Simulation summary

compound, method, remark, result
the asymmetric 72° grain boundary (13 -9 -4 1)/(-12 5 7 9) in hcp Ru, r2SCAN + Landauer transport, this method missed its lab check, specific resistance 0.780 fΩ m²; mean reflection coefficient for electrons arriving from the (13 -9 -4 1) grain 52.2 %; mean reflection coefficient for electrons arriving from the (-12 5 7 9) grain 57.1 %; G/A (Landauer) 0.7006 ×10¹⁵ S/m²
the antiphase boundary on (1 2 1) with displacement vector 1/2[1 -1 1] in CsCl-type NiAl, PBEsol + Landauer transport, the same calculation in r2SCAN missed its lab check on pure metals' clean boundaries, "specific resistance 0.186 fΩ m²; ⟨R⟩, average electron reflection probability 16.3 %; G/A (Landauer) 0.8788 ×10¹⁵ S/m²"
Σ13 (111) twist grain boundary in fcc Ir, LAK + Landauer transport, the same calculation in r2SCAN missed its lab check, "specific resistance 0.439 fΩ m²; ⟨R⟩, average electron reflection probability 44.9 %; G/A (Landauer) 1.023 ×10¹⁵ S/m²"
Σ43 (335)[1-10] symmetric tilt grain boundary in fcc Cu, LAK + Landauer transport, the same calculation in r2SCAN missed its lab check, "specific resistance 0.145 fΩ m²; ⟨R⟩, average electron reflection probability 14.0 %; G/A (Landauer) 0.9630 ×10¹⁵ S/m²"
the Σ37 (610)[001] symmetric tilt grain boundary in CsCl-type RuAl, LDA + Landauer transport, the same calculation in r2SCAN missed its lab check on pure metals' clean boundaries; its magnetic state is unsure, "specific resistance 0.579 fΩ m²; ⟨R⟩, average electron reflection probability 42.7 %; G/A (Landauer) 0.7375 ×10¹⁵ S/m²"
the Σ53 (950)[001] symmetric tilt grain boundary in bcc W, PBEsol + SOC + Landauer transport, the same calculation in r2SCAN missed its lab check, "specific resistance 1.44 fΩ m²; ⟨R⟩, average electron reflection probability 53.2 %; G/A (Landauer) 0.3684 ×10¹⁵ S/m²"
Σ75 (7-51)[11-2] symmetric tilt grain boundary in bcc Mo, LAK + Landauer transport, the same calculation in r2SCAN missed its lab check, "specific resistance 0.713 fΩ m²; ⟨R⟩, average electron reflection probability 44.8 %; G/A (Landauer) 0.6285 ×10¹⁵ S/m²"
MoP (11-25) twin boundary (WC type), r2SCAN + Landauer transport, this method missed its lab check on pure metals' clean boundaries; may not be converged, "specific resistance 1.84 fΩ m²; ⟨R⟩, average electron reflection probability 57.2 %; G/A (Landauer) 0.3114 ×10¹⁵ S/m²"